Simulation summary

Crystal; Symmetry; Case; Theory; Remark; Result
TiO₂ in its anatase form; -; film orientation: (101), biaxial strain: -3%, space group: C2/m, axes: ideal anatase cell; DFT (PBEsol); "the same calculation in r2SCAN+rVV10 missed its lab check; r2SCAN+rVV10 missed a lab check of how strain shifts anatase's soft mode"; "soft-mode frequency ωs in the a direction 201 1/cm; soft-mode wavenumber along b 282 1/cm; soft-mode frequency (E ∥ c) 353 1/cm; proportion of the ionic dielectric response along a arising from the soft phonon 0.85; fractional soft-mode contribution to ε_ion along b 0.57; fractional soft-mode contribution to ε_ion along c 0.90"
amorphous InGaZnO4; -; "O atom (bonded to 2 In, 1 Ga and 1 Zn; 3.11 Å from the defect) at an O vacancy holding one H (charge +1; as H on metal; the missing O was bonded to 1 In, 1 Ga and 1 Zn; nearest metals Zn at 1.9 Å, Ga at 2.0 Å, In at 2.2 Å, Ga at 2.6 Å and Ga at 2.9 Å)"; DFT (r2SCAN); "such values missed their lab check; a learned potential made the glass"; "¹⁷O NMR quadrupolar coupling parameter C_Q -1.65 MHz; asymmetry parameter η of the electric field gradient tensor 0.30"
rutile TiO₂ with 2 Bi_Ti and 1 V_O per 8-f.u. cell; -; space group Cm, lowest-energy configuration sampled, fully relaxed at zero pressure, a ≤ b in the parent rutile frame; DFT (PBEsol); "not checked against measurements; undoped rutile TiO2 comes out much too soft; includes local shifts around the defects"; "mean Ti polar displacement along the a axis 0.119 Å; average Ti polar off-centering along b 0.119 Å; mean Ti polar displacement along the c axis 0.102 Å"
Rh interstitial in hydrogenated amorphous silicon nitride (a-SiN:H, 20 at.% H); -; average of the lowest-energy sites of the cells; DD-PBE0 on r²SCAN geometries; "not checked against measurements; the glass is a bond-switching model"; (+1/−1) thermodynamic transition level above the valence band edge 3.09 eV
isolated Sc atom on suspended pristine graphene; -; -; rev-vdW-DF2 on r²SCAN+rVV10 geometries; the same calculation in r2SCAN+rVV10 missed its lab check; "E_ads at the most favorable site, referenced to the isolated atom, positive for binding 1.55 eV; saddle-point energy for permeation relative to the free atom 5.55 eV"
amorphous In-Ga-Zn oxide (In:Ga:Zn = 3:2:1); -; "O atom (neighbours Ga at 1.82 Å (which has 4 O), Ga at 1.93 Å (4 O), In at 2.08 Å (5 O); 2.7 Å from the defect) at an O vacancy (charge +2; the missing O was bonded to 2 In and 1 Ga; nearest metals In at 2.0 Å, In at 2.4 Å, Ga at 2.6 Å, Ga at 3.0 Å and Ga at 3.4 Å)"; HSE06 on r²SCAN geometries; "such values missed their lab check; a learned potential made the glass"; "¹⁷O NMR quadrupolar coupling parameter C_Q 5.59 MHz; asymmetry parameter η of the electric field gradient tensor 0.23"
intermediate in the aqueous cleavage of the Al-O bond of Al(OH)2(H2O)-OSi(OH)3 (a cluster model of a silicate of Al) by Cl⁻; -; "3 further explicit waters, etchant at 1 mol/L, a path on which the metal first binds the new group; at this point: with the bond whole and a new group other than water on the metal"; ωB97M-V/SMD//B3LYP-D4; -; "WBI of the Al–O bond to the leaving group 0.30; intrinsic atomic orbital partial charge on the central aluminum atom 1.35 e; IAO-derived partial atomic charge on the O being displaced -0.87 e; Wiberg index of the Al–Cl bond just formed 0.55"
C₂H₂ adsorption complex on OH-covered amorphous SiO₂, with 4.1 OH groups/nm²; -; intact molecule, surface coverage 0.69 nm^-2; rev-vdW-DF2//r²SCAN+rVV10; "the same calculation in r2SCAN+rVV10 missed its lab check; one small patch, and a learned potential made the glass; the surface is metastable, as it has a lower form; at best metastable, as a reacted form is lower in r2SCAN+rVV10"; E_ads (negative for stable adsorption) -0.44 eV
H₂(ads) + Cl(ads) → HCl(ads) + H(ads) on Co/Si-terminated CoSi₂(110); -; -; RPBE//rev-vdW-DF2; not checked against measurements; reaction energy for separately adsorbed reactants and products 0.85 eV
bilayer of a-Al₂O₃ on top of a-In₃GaZn₂O₈; -; "Zn atom (bonded to 4 O at 1.92 to 2.02 Å; 2.5 Å from the defect's centre; 0.4 Å into the amorphous In3GaZn2O8 from the interface) at an O vacancy with added NH (charge +3; spin moment 1 μB; 1.0 Å into the amorphous In3GaZn2O8 from the interface) in a stack"; r²SCAN ΔSCF on HSE06 geometries; "atoms' shifts narrowly missed their lab check; one small model of the interface; the mean of any spin-split line; includes a wider rearrangement of the stack; atoms move off their sites"; EB(Zn 2p, with defect) − EB(Zn 2p, same atom without defect) 0.98 eV
clean W(110); -; ordered monolayer of the sulfonic acid C4H10O3S (R-SO3H → RSO3* + ½ H2, R = butyl), 2-molecule cell, 4.04 molecules/nm²; r²SCAN+rVV10 on rev-vdW-DF2 geometries; not checked against measurements; "per-molecule reaction energy ΔEr (from the uncoated surface and gaseous reactant, ΔEr < 0 favorable) -2.94 eV; substrate work function before coating 5.02 eV"
the gas-phase reaction SiMe2(NMe2)2 + NH3 → SiMe2(NH2)(NMe2) + HNMe2; -; -; transition-state theory on ωB97M-V//PBE0-D3(BJ); "not checked against measurements; the barrier from the reactants' complex may be much higher"; "log10 of the pseudo-first-order rate constant in s⁻¹ at 100 Pa of co-reactant and 200 °C -13.7; log10 of the pseudo-first-order rate constant in s⁻¹ at 100 Pa of co-reactant and 300 °C -10.9; log10 of the pseudo-first-order rate constant in s⁻¹ at 100 Pa of co-reactant and 400 °C -9.0"
outward diffusion of H at the Al-terminated γ-TiAl(110) surface; -; indices of the four-atom cell, 1.5 H atoms/nm², from its most stable site 2.15 to 4.3 Å deep to that up to 2.15 Å deep; BEEF-vdW on rescaled rev-vdW-DF2 geometries; not checked against measurements; zero-point-exclusive overall barrier height 0.17 eV
diamond cubic Si; Fd3̄m, no. 227; complex of B at a substitutional site and interstitial Cr, charge 0, spin 5/2, about C3v symmetry, nucleus: Si with 4 Si at 2.35 to 2.36 Å, 4.61 Å from the atom with the most spin, mean of 3 alike; DD-PBE0 on HSE06 geometries; the isotropic part lacks core polarization; "isotropic hyperfine constant a(²⁹Si) -3.79 MHz; anisotropic ²⁹Si hyperfine constant b (A∥ = a + 2b) -0.22 MHz"
tetragonal ScNi₂Si₂; I4/mmm, no. 139; single-crystalline, (110) top surface, in-plane current with I ⟂ [11̄0], specularity parameter p = 0 at all surfaces; r²SCAN + a Boltzmann size-effect model; "not checked against measurements; its bulk resistivity comes from a calculation that missed its lab check"; "thin-film resistivity at 295 K and 5 nm thickness 16.4 micro-ohm cm; thin-film resistivity at 295 K and 10 nm thickness 13.6 micro-ohm cm; thin-film resistivity at 295 K and 20 nm thickness 12.2 micro-ohm cm"
gaseous PbF4; -; name: lead tetrafluoride; ωB97X-D3(BJ); -; "center–ligand internuclear distance R(Pb–F) 1.972 Å; smallest angle subtended at lead by two bonded fluorine atoms 109 degrees; widest angle at lead between two Pb–F bonds 110 degrees"
amorphous HfO₂ with 6.7 OH/nm²; -; reaction O-H* + SiMe2(NMe2)2 → O-SiMe2(NMe2)* + HNMe2 (SiMe2(NMe2)2 = bis(dimethylamino)dimethylsilane), surface cell area 1.19 nm², p = 10 Pa; transition-state theory on optB88-vdW//r²SCAN+rVV10; "not checked against measurements; one patch of a glass that a learned potential made; other bonds change too"; "Arrhenius activation energy for desorption of the gaseous product at 250 °C 0.54 eV; decadic logarithm of the rate constant for release of the gaseous product from the surface in s⁻¹ at 250 °C 11.5"
C on Se's site in free-standing monolayer SnSe (puckered); -; -; rev-vdW-DF2; "its spin or shape changed in this method; an unsure charge correction; such values missed their lab check"; "(0/−2) thermodynamic transition level above the valence band edge 0.55 eV; (0/−2) thermodynamic transition level below the conduction band edge 0.46 eV; charge-state transition energy E(0/-2) on the absolute vacuum scale -3.98 eV"
the gas-phase dissociative electron attachment e⁻ + Mo(EtCp)(CO)(NO) → Mo(EtCp)(CO)⁻ + NO; -; -; r²SCAN-D4//ωB97X-D3(BJ); "not checked against measurements; a ground state's spin is unsure"; Eth (thermochemical, 0 K) 2.84 eV
isolated Bi atom on defective free-standing ML InSe (one V_Se, upper face); -; -; HSE06+rVV10 on r²SCAN+rVV10 geometries; "not checked against measurements; the path crosses beside the opening; may not be converged; from below, a trap on the path costs more to leave"; "penetration barrier from above, relative to the landing site 3.32 eV; bottom-to-top penetration barrier (Eb) from the as-landed adsorbed state 0.99 eV"
Cu2O; Pn-3m; Na on Cu's site next to interstitial H, charge 0, C1 but nearly Cs symmetry, local vibrational mode: the highest of 3; DFT (r2SCAN); -; "harmonic wavenumber ν̃ 1170 1/cm; harmonic frequency with the defect's H replaced by D 840 1/cm"
vacuum-separated ZrO₂ (111) slab containing 5 cation planes and constructed from the non-centrosymmetric orthorhombic structure (space group Pca2_1); -; c-axis polarization, per 46 Å² cell: 1 extra Cl⁻ on the positive side, 1 extra H⁺ on the negative side; one-shot HSE06 on r²SCAN+rVV10 orbitals and geometries; "not checked against measurements; sensitive to the arrangement of H; the k-mesh can miss a band edge"; "ionization potential of the positively poled surface 7.99 eV; ionisation energy I of the surface with negative bound charge 6.71 eV; E_vac − E_CBM at the positive polar face 2.90 eV; electron affinity of the negative polar surface 1.63 eV; computed electronic band gap (counting any surface states) 5.09 eV"
amorphous Ta₂O₅ with 4.7 OH/nm²; -; "bis(ethylcyclopentadienyl)ruthenium adsorbed on a full inhibitor layer of trimethoxy(propyl)silane (bound by Si(nPr)(OMe)3 + H* → SiC5H13O2* + CH4O; 1.6 per nm²), less one molecule per cell,, supercell area of 1.27 nm²"; rev-vdW-DF2//r²SCAN+rVV10; "not checked against measurements; one patch of a glass that a learned potential made; the slab has a lower form"; molecular adsorption energy, E(surface + molecule) − E(surface) − E(molecule) -1.01 eV
La-doped polar orthorhombic Hf₀.₅Zr₀.₅O₂ (Pca2₁) with La on 6.25% of cation sites and charge-compensating vacancies on 1.56% of O sites; -; +3% biaxial strain relative to the polar phase's (111) plane, lowest-energy orientation for this phase, one Hf₁₅Zr₁₅La₂O₆₃ SQS cell; r²SCAN+rVV10; -; "effective coordination number of oxygen 3.2; mean bond length of oxygen atoms 2.150 Å"
clean Ru(0001); -; "tetrakis(dimethylamido)hafnium adsorbed on a full inhibitor layer of C6H6 (bound by C6H6 → C6H6*; 2.5 per nm²), surface cell area 1.57 nm², p = 10 Pa"; transition-state theory on rev-vdW-DF2//r²SCAN+rVV10; "not checked against measurements; with estimated vibrations"; log10 θ_mol,eq (fractional, non-reactive) at 250 °C -9.4
gas-phase DEA reaction SOCl₂ + e⁻ → SOCl⁻ + Cl; -; -; ωB97M-V//ωB97X-D3(BJ); "not checked against measurements; a ground state's spin is unsure"; Eth (thermochemical, 0 K) 0.36 eV
dissociation of adsorbed TiF₃ into TiF₂* and F* on Al-terminated Al₃Ti(110); -; -; harmonic transition-state theory on optB88-vdW//rev-vdW-DF2; the same calculation in rev-vdW-DF2 missed its lab check on barriers; "log10 of the forward rate constant in s⁻¹ at 200 °C 6.2; log10 of the forward rate constant in s⁻¹ at 300 °C 7.4; log10 of the forward rate constant in s⁻¹ at 400 °C 8.3; log10 kb (s⁻¹ per site, unit coverages) at 300 °C 10.9"
amorphous In-Ga-Zn oxide (In:Ga:Zn = 5:1:6); -; "Zn atom (neighbours O at 1.92, 1.98 and 1.99 Å; H at 1.71 Å; nearest metal Zn at 3.01 Å; 1.71 Å from the defect) at an O vacancy holding two H (charge +1; as two H on metals; the missing O was bonded to 4 Zn; nearest metals Zn at 1.8 Å, Zn at 1.9 Å, Zn at 1.9 Å, Zn at 2.1 Å and Ga at 3.5 Å)"; LAK on r²SCAN geometries; "a learned potential made the glass; the structure isn't a minimum in HSE06; the isotropic part lacks core polarization; this form is never the stable one in HSE06"; "Fermi contact term a_iso for ⁶⁷Zn 16.3 MHz; principal value of A(⁶⁷Zn) with the smallest magnitude 10.9 MHz; ⁶⁷Zn hyperfine tensor eigenvalue of second-largest magnitude 12.1 MHz; ⁶⁷Zn hyperfine coupling Azz (largest-magnitude principal value) 26.1 MHz"
amorphous In-Ga-Zn oxide (In:Ga:Zn = 1:3:2); -; "O atom (bonded to 1 In and 2 Ga; to 2 In and 2 Ga without the defect; 2.59 Å from the defect) at an O vacancy holding one H (charge -1; as H on metal; the missing O was bonded to 2 In, 1 Ga and 1 Zn; nearest metals In at 2.0 Å, In at 2.2 Å, Ga at 2.2 Å, Zn at 2.3 Å and Ga at 3.5 Å)"; HSE06 on r²SCAN geometries; "such values missed their lab check; a learned potential made the glass; metals trap two of the electrons, and in HSE06 such forms are almost never as stable as charge +1"; ¹⁷O NMR quadrupolar coupling parameter C_Q 5.95 MHz
lithium- and zirconium-codoped wurtzite GaN, with 2.08% and 4.17% of cation sites occupied, respectively; -; unstressed, one Ga₄₅Zr₂LiN₄₈ SQS, uniform polarity inversion across the flat-layer hexagonal state; HSE06 on r²SCAN+rVV10 geometries; not checked against measurements; ferroelectric switching barrier 411.4 meV per formula unit
clean silicon (001) surface with a 2×1 reconstruction; -; "reaction BH3(g) → BH2* + H* (dissociative adsorption; BH2 goes to the Si atom and H to the P atom) at the two atoms of one dimer (bare Si and bare P), surface supercell of 2.36 nm²"; HSE06-D3(BJ)//r²SCAN+rVV10; "r2SCAN+rVV10 missed its lab check on barriers; a lower path may exist; its electronic state is in doubt"; "Ea (relative to the adsorbed state) 1.09 eV; transition-state energy relative to the separated reactants -0.63 eV; reverse reaction barrier 0.54 eV"
V_O–S complex near the a-SiO₂/a-InGaZnO₄ interface, model 2; -; a-InGaZnO₄ side of interface 2, d = 1.3 Å; DFT (r2SCAN); "one site in one model; a metastable level in HSE06; the glass itself may hold the carrier; includes a wider rearrangement of the stack; an unsure charge correction; its depth differs with its charge; the same calculation in HSE06 missed its lab check"; thermodynamic charge-state transition energy (+4/+3) measured from the valence band top of amorphous InGaZnO₄ 1.49 eV